[HSE06@PBE] Y2GeSiO7 in Cm, no. 8, under biaxial strain of -0.5% in the (010) plane: calculated E_g = 6.2 eV
[GGA-PBEsol] bismuth iron gallium oxide (Bi2FeGaO6) in R3, no. 146 (remark: doubtful): calculated E_g = 0.7 eV